Within r2SCAN+rVV10, C10H19NO (P21, no. 4) is found to have an electron mass (along b) of 1.5 m_e, an electron mass (at 6° from a) of 2.0 m_e and an electron mass (at 6° from the normal to the ab plane) of 8.5 m_e.
LaSi3 (Cmcm, no. 63) was studied in r²SCAN, where its states at the Fermi level equals 0.36 per eV per atom.
In3SbSe2 (I4/mmm) was studied in r2SCAN+rVV10, where its reflectance (450 nm) equals 52 %, its reflectance (550 nm) equals 45 %, its reflectance (633 nm) equals 39 % and its reflectance (650 nm) equals 39 %.
C8H14ClGaN6S2 (P-1, no. 2) was studied in r2SCAN+rVV10, where its energy above hull equals 221 meV/atom, its cohesive energy equals 4.33 eV/atom and its density equals 1.81 g/cm³.